Q: What does GGA-PBE give for a (010) slab of YVSi2 [Pmc2_1, orthorhombic] (10.7 Å thick film)?
A: The density of states within about 0.2 eV of the Fermi level is 0.868 states/eV per atom.

Q: What does GGA-PBE give for NbO [Pm-3m]?
A: The density of states within about 0.2 eV of the Fermi level is 0.378 states/eV per atom.

Q: What does r²SCAN give for a (100) slab of Ag2In5 [C2/m, monoclinic] (10.0 Å thick film) (remark: doubtful: the cells may differ in a second way, such as a distortion that only some of them made, so their differences needn't come from the stated change)?
A: The density of states within about 0.2 eV of the Fermi level is 0.419 states/eV per atom.

Q: What does GGA-PBE give for the (11-20) surface of MoP [P-6m2] (11.2 Å film)?
A: The density of states within about 0.2 eV of the Fermi level is 0.707 states/eV per atom.

Task: estimate the RPBE result for a (100) thin film of InBi (t ≈ 10 Å, outermost Bi atoms replaced with P) (remark: doubtful).
Answer: density of states within about 0.2 eV of the Fermi level 0.287 states/eV per atom

Task: estimate the GGA-PBEsol result for a (11-20) slab of V2CO [R-3m, rhombohedral] (7.3 Å thick film).
Answer: density of states within about 0.2 eV of the Fermi level 0.843 states/eV per atom

Q: What does GGA-PBEsol give for the (11-20) surface of TaSiC2 [P63mc] (8.0 Å film)?
A: The density of states within about 0.2 eV of the Fermi level is 0.322 states/eV per atom.

Q: What does PW91 give for a (010) slab of B27 FeB (8.8 Å thick film)?
A: The density of states within about 0.2 eV of the Fermi level is 0.874 states/eV per atom, the spin polarisation near the Fermi level is -37.10 % and the largest spin moment on one atom is 1.802 μB.

Task: estimate the r²SCAN result for the (001) surface of MnP-type PdGe [Pnma] (6.3 Å film).
Answer: density of states within about 0.2 eV of the Fermi level 0.493 states/eV per atom

Q: What does GGA-PBEsol give for TaVC [P3m1, trigonal]?
A: The density of states within about 0.2 eV of the Fermi level is 0.397 states/eV per atom, the mean Fermi velocity is 2.570 10⁵ m/s, the shear modulus (Hill average) is 126.6 GPa, the Young's modulus (Hill average) is 324.6 GPa, the elastic constant C11 is 469.8 GPa and the elastic constant C12 is 148.4 GPa.

Task: estimate the vdW-DF result for a (110) slab of CsCl-type CoSi [Pm-3m, cubic] (9.7 Å thick film).
Answer: density of states within about 0.2 eV of the Fermi level 0.646 states/eV per atom, spin polarisation near the Fermi level -1.99 % and largest spin moment on one atom 0.502 μB

Task: estimate the GGA-PBE result for ordered NiSi0.5Ge0.5 [Pmc2_1, orthorhombic].
Answer: density of states within about 0.2 eV of the Fermi level 0.280 states/eV per atom

Task: estimate the GGA-PBEsol result for the (10-10) surface of ScHf3 [P63/mmc] (11.1 Å film).
Answer: density of states within about 0.2 eV of the Fermi level 1.167 states/eV per atom

Task: estimate the GGA-PBE result for a (001) slab of TaNb2 [Fmmm, orthorhombic] (7.0 Å thick film).
Answer: density of states within about 0.2 eV of the Fermi level 1.218 states/eV per atom

Task: estimate the GGA-PBEsol result for a (11-20) slab of hexagonal WN [P-6m2, hexagonal] (10.0 Å thick film).
Answer: density of states within about 0.2 eV of the Fermi level 0.444 states/eV per atom

Task: estimate the WC result for a (110) slab of HfReS2Te2 [Imm2, orthorhombic] (15.8 Å thick film).
Answer: density of states within about 0.2 eV of the Fermi level 0.344 states/eV per atom

Q: What does GGA-PBEsol give for Zr2Si [I4/mcm, tetragonal]?
A: The density of states within about 0.2 eV of the Fermi level is 0.504 states/eV per atom.

Q: What does r2SCAN+rVV10 give for a (11-20) slab of ordered Hf0.5Zr0.5 [P-6m2, hexagonal] (12.9 Å thick film) (remark: doubtful)?
A: The density of states within about 0.2 eV of the Fermi level is 0.724 states/eV per atom.

Q: What does r²SCAN give for a (010) thin film of CaSb2 (approximately 9 Å thick) (remark: doubtful)?
A: The density of states within about 0.2 eV of the Fermi level is 0.463 states/eV per atom.

Q: What does RPBE give for CoPd2Ni [Pmm2]?
A: The density of states within about 0.2 eV of the Fermi level is 1.042 states/eV per atom, the mean Fermi velocity is 2.979 10⁵ m/s, the spin polarisation near the Fermi level is -73.60 % and the largest spin moment on one atom is 1.952 μB.

Task: estimate the GGA-PBEsol result for a (11-20) slab of Ti2CoCuSb2 [R3m, rhombohedral] (4.2 Å thick film).
Answer: density of states within about 0.2 eV of the Fermi level 1.546 states/eV per atom

Task: estimate the GGA-PBE result for a (0001) slab of Bi-I (7.8 Å thick film) (remark: doubtful).
Answer: density of states within about 0.2 eV of the Fermi level 0.107 states/eV per atom

Q: What does r²SCAN give for the (111) surface of fluorite-type CoSi2 [Fm-3m] (15.3 Å film)?
A: The density of states within about 0.2 eV of the Fermi level is 0.441 states/eV per atom.

Q: What does LDA give for a (100) thin film of ordered W0.5Mo0.5Si2 (~8 Å slab cut parallel to {001} of the tetragonal parent structure, with Al occupying the outermost Si sites)?
A: The density of states within about 0.2 eV of the Fermi level is 0.785 states/eV per atom.